Computed values

amorphous In-Ga-Zn oxide (In:Ga:Zn = 2:2:1), O atom (bonded to 2 In and 1 Ga; 3.28 Å from the defect) at interstitial H (charge +1; as a hydroxyl; nearest metals Ga at 2.4 Å, In at 2.5 Å, Zn at 2.8 Å, Ga at 2.9 Å and In at 3.4 Å) by HSE06 on r2SCAN geometries (remark: such values missed their lab check; a learned potential made the glass; the sign means little, as η is near 1) → ¹⁷O quadrupole coupling constant (C_Q) -4.51 MHz
amorphous indium gallium zinc oxide with an atomic ratio of In:Ga:Zn = 1:3:6, O atom (bonded to 1 Ga and 3 Zn; 2.24 Å from the defect) at an O vacancy holding two H (charge 0; as two H on metals; the missing O was bonded to 1 Ga and 3 Zn; nearest metals Ga at 1.9 Å, Zn at 2.0 Å, Zn at 2.0 Å, Zn at 2.3 Å and Ga at 3.4 Å) by r2SCAN meta-GGA (remark: such values missed their lab check; a learned potential made the glass) → ¹⁷O quadrupole coupling constant (C_Q) 1.87 MHz, EFG asymmetry parameter η 0.60
amorphous InGaZnO4 of low density (4.75 g/cm³), O atom (bonded to 2 In and 1 Ga; 3.92 Å from the defect) at an O vacancy (charge +2; the missing O was bonded to 1 In, 1 Ga and 1 Zn; nearest metals Ga at 2.1 Å, In at 2.5 Å, Zn at 2.5 Å, In at 3.3 Å and Ga at 3.4 Å) by LAK on r2SCAN geometries (remark: such values missed their lab check; a learned potential made the glass) → ¹⁷O quadrupole coupling constant (C_Q) 4.02 MHz
amorphous indium gallium zinc oxide with an atomic ratio of In:Ga:Zn = 4:2:3, O atom (bonded to 1 In, 1 Ga and 2 Zn; 3.81 Å from the defect) at interstitial H (charge -1; as a hydroxyl; nearest metals Zn at 2.3 Å, Zn at 2.5 Å, Zn at 2.7 Å, In at 2.7 Å and In at 2.8 Å) by HSE06 on r2SCAN geometries (remark: such values missed their lab check; a learned potential made the glass; it may ionize in a larger cell; metals trap two of the electrons, and in HSE06 such forms are almost never as stable as charge +1) → ¹⁷O quadrupole coupling constant (C_Q) -1.89 MHz
amorphous In-Ga-Zn oxide (In:Ga:Zn = 5:1:6), O atom (bonded to 1 In and 3 Zn; 2.27 Å from the defect) at interstitial H (charge -1; as a hydroxyl; nearest metals Zn at 2.4 Å, Zn at 2.5 Å, In at 2.5 Å, Zn at 2.5 Å and In at 2.9 Å) by r2SCAN meta-GGA (remark: such values missed their lab check; a learned potential made the glass; metals trap two of the electrons, and in HSE06 such forms are almost never as stable as charge +1; includes a lasting rearrangement of the glass) → ¹⁷O quadrupole coupling constant (C_Q) -1.70 MHz, EFG asymmetry parameter η 0.67
amorphous indium gallium zinc oxide with an atomic ratio of In:Ga:Zn = 1:2:1, O atom (bonded to 1 In, 1 Ga and 1 Zn at 1.81 to 2.15 Å), defect-free, quenched sample 4 by HSE06 on r2SCAN geometries (remark: such values missed their lab check; a learned potential made the glass; the sign means little, as η is near 1) → ¹⁷O quadrupole coupling constant (C_Q) 4.58 MHz
a-In-Zn-O (cation ratio In:Zn = 1:5), O atom (bonded to 4 Zn; 3.43 Å from the defect) (the lower in coupling of 2 such) at an O vacancy (charge +2; the missing O was bonded to 4 Zn; nearest metals Zn at 1.9 Å, Zn at 2.0 Å, Zn at 2.1 Å, Zn at 2.5 Å and Zn at 2.9 Å) by r2SCAN meta-GGA (remark: such values missed their lab check; a learned potential made the glass) → ¹⁷O quadrupole coupling constant (C_Q) -1.86 MHz, EFG asymmetry parameter η 0.81
amorphous In-Ga oxide (In:Ga = 1:1), O atom (bonded to 2 In and 1 Ga at 1.83 to 2.21 Å), defect-free, quenched sample 3 by r2SCAN with semicore states (remark: such values missed their lab check; a learned potential made the glass) → ¹⁷O quadrupole coupling constant (C_Q) 4.52 MHz